DFT results

[PBEsol] CuBaSi2P3 [P2_1/m]: calculated VBM–CBM gap = 0.24 eV
[HSE06] half-Heusler MgNaP: calculated VBM–CBM gap = 2.37 eV
[LAK] SrVO2 [R-3m] (remark: not the ground state): calculated VBM–CBM gap = 0.57 eV
[BLYP] NiMnF6 [R-3]: calculated VBM–CBM gap = 1.06 eV